Crystal & Space group & System & Method & Result \\
\hline
Rh$_{3}$AuZn$_{4}$ & Pmmm, no. 47 & - & OFR2 & mean density of states in a window of roughly ±0.4 eV centred on E$_{F}$ 0.361 states/eV per atom \\
FeGa & R$\bar{3}$m, no. 166 & Bi incorporated on the Ga sublattice (site 1 of 3), substitution level 1/13 & SOGGA & mean density of states in a window of roughly ±0.4 eV centred on E$_{F}$ 0.771 states/eV per atom; spin polarization P close to the Fermi level -49.84 %; M$_{tot}$ per cell 25.38 μB; maximum local spin moment 2.286 μB \\